Calculated properties

Task: estimate the r²SCAN+D3(BJ) result for α-diarsenic tritelluride.
Answer: average distance from As to its 3 nearest neighbors 2.749 angstrom

Q: What does r2SCAN give for ordered NaBeAs0.25P0.75 in Imm2?
A: The average distance from As to its 3 nearest neighbors is 2.176 angstrom.

Task: estimate the r²SCAN+D3(BJ) result for BiAs3S6 in P2_1/m.
Answer: average distance from As to its 3 nearest neighbors 2.402 angstrom

Q: What does r²SCAN+D3(BJ) give for BiAs2PS6 in Pm?
A: The average distance from As to its 3 nearest neighbors is 2.388 angstrom and the average distance from P to its 3 nearest neighbors is 2.251 angstrom.